crystal	space group	case	method	result
Ba6SrTh(BO3)6	R-3	-	PBE0	magnetic moment per atom 0.00 μ_B/atom
HgBe4I10	P1	-	DD-RSH-CAM with spin-orbit coupling	theoretical DD-RSH-CAM E_g(min. direct) − E_g(fundamental) 0.00 eV
Cs2RbBiTe3	P213	-	r2SCAN+rVV10	theoretical VBM–CBM gap 1.81 eV
TlScSe2	R-3m	temperature: 300, bands: hse06, carriers: electrons, doping: 19	perturbation theory (r2SCAN)	high-frequency dielectric constant ε_∞ used in the AMSET calculation 9.0
SrMgZnN2	P3m1	-	r²SCAN	magnetic moment per atom 0.00 μ_B/atom
Ta2NiSe6	P-3m1	-	r2SCAN+rVV10	bulk modulus B_0 43 GPa
Al2SnTe	I-42d	temperature: 300	r²SCAN	LTC in the direction of easiest heat flow at 300 K from the phonon Boltzmann equation at the r2SCAN level 19.42 W/mK; average lattice thermal conductivity κ_L at 300 K without isotope scattering (Boltzmann transport equation, r2SCAN) 19.71 W/mK; four-phonon scattering rate of heat-carrying phonons normalized to their total rate at 300 K (Boltzmann equation, r2SCAN functional) 13.0 %; r2SCAN BTE mean free path Λ_50 at 50% thermal conductivity accumulation at 300 K 255.0 nm; r2SCAN phonon thermal conductivity in the a direction at 300 K from Boltzmann transport theory 19.42 W/mK; b-axis κ_l at T = 300 K obtained by solving the BTE with the r²SCAN functional 19.42 W/mK
LiSrPO4 (lithium strontium phosphate)	P31c	-	r²SCAN	volume per atom 12.6 Å^3/atom
Ca2Al3Zr14N19	P3m1	-	r²SCAN	bulk modulus B_0 229 GPa
Zn2AsI	I-42d	-	r2SCAN+rVV10	r2SCAN phonon thermal conductivity in the a direction at 300 K from Boltzmann transport theory 1.17 W/mK; b-axis κ_l at T = 300 K obtained by solving the BTE with the r²SCAN functional 1.17 W/mK; c-axis κ_lat at 300 K from first-principles Boltzmann transport (r²SCAN) 1.39 W/mK; r2SCAN BTE mean free path Λ_50 at 50% thermal conductivity accumulation at 300 K 16.1 nm; average lattice thermal conductivity κ_L at 300 K without isotope scattering (Boltzmann transport equation, r2SCAN) 1.25 W/mK; four-phonon scattering rate of heat-carrying phonons normalized to their total rate at 300 K (Boltzmann equation, r2SCAN functional) 21.0 %
ScIr3H	Pm-3m	-	SCAN	formation energy from the elements -0.53 eV atom⁻¹
Mo4SiO8	F-43m	-	r2SCANh	static dielectric constant 8.5
HgSb2	P-3m1	-	r2SCAN+rVV10	magnetic moment per atom 0.00 μ_B/atom
Fe2HfGe	Fm-3m	-	HSE	theoretical VBM–CBM gap 1.72 eV
Zr2B2C	R-3m	-	GGA-PBEsol	magnetic moment per atom 0.00 μ_B/atom
ZnGa3ON3	P3m1	temperature: 300, grain: 20	Boltzmann equation in PET-MAD, on a structure that the potential relaxed and DFT didn't	average lattice thermal conductivity at 300 K from the Boltzmann transport equation with a machine-learned potential 75.14 W/mK; κ_L along the highest-κ_L direction (BTE, MLIP, 300 K) 86.51 W/mK; lattice contribution to the thermal conductivity at 300 K, minimized over direction (Boltzmann equation, ML interatomic potential) 52.41 W/mK; ratio of maximum to minimum directional lattice thermal conductivity at 300 K from the Boltzmann transport equation with a machine learning interatomic potential 1.65; average isotopically pure lattice thermal conductivity at 300 K (BTE, machine-learning potential) 82.03 W/mK; average phonon linewidth-to-frequency ratio at 300 K from the Boltzmann transport equation with a machine-learned interatomic potential 0.50 %